First-principles data

Calculations on Al6 Co2 Ni1 Ru3(10-10) [P-3m1] (slab thickness = 3.6 Å) with SevenNet-0 (machine-learned potential) yield a surface formation energy of 2.38 J/m2. Calculations on Al1 In1 Mg1 O4(11-20) [R3m] (slab thickness = 6.6 Å) with MACE-MPA-0 (machine-learned potential) yield a surface formation energy of 1.07 J/m2. Calculations on the (100) surface of MnP [Pnma] (10.3 Å film) with SevenNet-l3i5 (machine-learned potential) yield a surface formation energy of 2.27 J/m2. With DFT-PBE, we obtain for Ga1 In1 N1 Sb1(11-20) [P3m1] (slab thickness = 3.9 Å) (remark: doubtful: it includes the strain energy of another functional's geometry) a surface formation energy of 0.22 J/m2. Calculations on Co1 Ni1 Si2(010) [Pmn2<sub>1</sub>] (slab thickness = 10.4 Å) with DFT-r2SCAN (remark: doubtful: it includes the strain energy of another functional's geometry) yield a surface formation energy of 2.84 J/m2. Calculations on Al1 Ca1 La1 O4(100) [I4mm] (slab thickness = 3.7 Å) with vdW-DF-C09 (remark: doubtful: it includes the strain energy of another functional's geometry) yield a surface formation energy of 1.49 J/m2. Calculations on Co1 Cu1(11-20) [P-6m2] (slab thickness = 6.1 Å) with DFT-PBE (remark: doubtful: it includes the strain energy of another functional's geometry) yield a surface formation energy of 2.43 J/m2. With DFT-r2SCAN, we obtain for Ir1 Zr2(101) [I4/mcm] (slab thickness = 6.4 Å) a surface formation energy of 1.89 J/m2.